{"compound": "Si", "system": "(C_Si–Clᵢ) defect complex, charge -1, Cs but nearly C3v symmetry", "method": "PBEsol at r2SCAN's lattice", "average distance between the defect C and its 3 neighbouring Si atoms in a supercell of 64 lattice sites sampled at a single k-point [angstrom]": 1.910, "Cl-Si bond distance at the defect in the 64-site cell with one k-point [angstrom]": 2.078}